ωB97M-V//ωB97X-D3(BJ) predicts that the gas-phase ion-pair formation e⁻ + SnMe3(GeH3) → SnMe2(GeH3)⁺ + CH3⁻ + e⁻ (remark: not checked against measurements) has a thermochemical threshold energy at 0 K of 9.27 eV.
B2GP-PLYP-D3(BJ)//ωB97X-D3(BJ) predicts that fragmentation of a free LuBr molecule into Lu⁺ + Br⁻ by inelastic electron scattering (remark: not checked against measurements) has a thermochemical threshold energy at 0 K of 6.98 eV.
PBE0-D3(BJ)//ωB97X-D3(BJ) gives COCl2⁺ formation from gas-phase CCl3O (e⁻ + CCl3O → COCl2⁺ + Cl + 2e⁻) (parent molecule: trichloromethoxy radical) (remark: not checked against measurements) a thermochemical threshold energy at 0 K of 10.74 eV.
ωB97M-V//ωB97X-D3(BJ) predicts that the electron-impact fragmentation of SiFClI gas into the cation SiFI⁺ and the atomic anion Cl⁻ (remark: not checked against measurements) has a thermochemical threshold energy at 0 K of 8.62 eV.
B2GP-PLYP-D3(BJ)//ωB97X-D3(BJ) gives dissociative electron ionisation of an isolated AsClBr2 molecule giving neutral AsClBr, Br⁺ and 2 outgoing electrons (remark: not checked against measurements) a thermochemical threshold energy at 0 K of 14.21 eV.
CCSD(T)//ωB97X-D3(BJ) gives the MoF4Cl + F⁻ channel of DEA to gaseous MoF5Cl (remark: not checked against measurements; some of this molecule's thresholds have a large triples correction) a thermochemical threshold energy at 0 K of 0.05 eV.
ωB97M-V//ωB97X-D3(BJ) predicts that the gas-phase dissociative ionization e⁻ + Sb(OEt)3 → Sb(OEt)2 + OEt⁺ (rearranged) + 2 e⁻ (remark: not checked against measurements) has a thermochemical threshold energy at 0 K of 9.48 eV.
B2GP-PLYP-D3(BJ)//ωB97X-D3(BJ) gives the gas-phase dissociative ionization e⁻ + MoMeCl5 → MoMeCl4 + Cl⁺ + 2 e⁻ (remark: not checked against measurements) a thermochemical threshold energy at 0 K of 14.43 eV.
B2GP-PLYP-D3(BJ)//ωB97X-D3(BJ) predicts that the gas-phase dissociative ionization e⁻ + toluene → Ph⁺ + CH3 + 2 e⁻ (remark: this method's mean absolute error is over its lab check's limit) has a thermochemical threshold energy at 0 K of 12.51 eV.
B2GP-PLYP-D3(BJ)//ωB97X-D3(BJ) gives the gas-phase ion-pair formation e⁻ + HfF4(OMe2) → HfF4⁻ + Me2O⁺ + e⁻ (remark: not checked against measurements) a thermochemical threshold energy at 0 K of 10.40 eV.
CCSD(T)//ωB97X-D3(BJ) gives the gas-phase dissociative electron attachment e⁻ + Et2O → CH3CH2OCH2 + CH3⁻ (parent molecule: diethyl ether) (remark: not checked against measurements) a thermochemical threshold energy at 0 K of 3.62 eV.
CCSD(T)//ωB97X-D3(BJ) gives the gas-phase ion-pair formation e⁻ + GaMe2(SMe) → GaMe2⁺ + SMe⁻ + e⁻ (remark: not checked against measurements) a thermochemical threshold energy at 0 K of 7.80 eV.